Simulation summary

protolytic cleavage of a ligand from TiF4 by CH3C(O)OH yielding Ti(CH3C(O)O)F3 and HF in the gas phase; ωB97X-D3(BJ); Ti–F interatomic distance for the bond that reacts in the first reactant: 1.74 Å; Mayer bond order of the reacting Ti-F bond in the first reactant: 0.98; Hirshfeld atomic charge on titanium in reactant 1: 0.84 e; reacting H-O bond distance in reactant 2: 0.97 Å; Mayer bond order of the reacting H-O bond in the second reactant: 0.95